DFT (r2SCAN) run on Al₄GeO₈ (F4̄3m, #216) finished: shear modulus of elasticity = 103 GPa, Young modulus = 257 GPa